Cd$_{3}$HgZnS$_{5}$(11$\bar{2}$0) surface in R3m, 6.1 Å thick layer | PBEsol+D3 (remark: doubtful: it includes the strain energy of another functional's geometry) | γ$_{surf}$ 0.7 J/m²
CdZn$_{5}$S$_{6}$ in R3, Cl$_\text{S}$ center (site 4 of 4), 1/12 substitution | PBEsol+D3(BJ) | calculated widest band gap in the vicinity of the Fermi level 2.068 eV | calculated highest occupied to lowest unoccupied eigenvalue gap 0.000 eV